Q: What does r2SCAN+rVV10 give for a wurtzite Al<sub>0.67</sub>Sc<sub>0.33</sub>N(0001) film sandwiched between two Mo(110) electrodes under short-circuit boundary conditions (8 cation planes thick, ordered alloy with zigzag chains of the rarer cation, bcc Mo strained to fit the film, abrupt single-domain model, with Pt in place of the metal of the electrode's first plane at its top interface, polarized away from the top interface, at the interface that the polarization points away from) (remark: not checked against measurements; an electrode reconstructed)?
A: The areal density of N(film)–Pt(electrode) contacts is 10.9 per nm², the minimum N(film)–Pt(electrode) interatomic distance d<sub>min</sub> is 2.13 angstrom, the ⟨d⟩ of N(film)–Pt(electrode) contacts is 2.28 angstrom, the areal density of Al(film)–Pt(electrode) contacts is 8.4 per nm², the minimum Al(film)–Pt(electrode) interatomic distance d<sub>min</sub> is 2.75 angstrom and the ⟨d⟩ of Al(film)–Pt(electrode) contacts is 2.96 angstrom.